Calculated properties

Mg-site Re (ReMg) in periclase (magnesium oxide) (charge -1, no free-carrier scattering, 1e20 defects/cm³) was studied in PBEsol (partly with r2SCAN force constants) + T-matrix and Boltzmann transport (remark: the same calculation in r2SCAN missed its lab check on dopants that give free carriers; the defect's scattering is probably a little low), where its lattice thermal conductivity at 200 K equals 42.3 W/(m K), its lattice thermal conductivity at 400 K equals 26.0 W/(m K) and its lattice thermal conductivity at 600 K equals 18.1 W/(m K).